Q: What does DFT (r2SCAN) give for the Pt-Zn-Sn compound Pt3Zn5Sn2 (P63/mmc)?
A: The net magnetic moment μ is 0.00 μB/atom.

Task: estimate the HSE06+D3 result for molybdenum(IV) oxybromide (C2/c).
Answer: net magnetic moment μ 0.00 μB/atom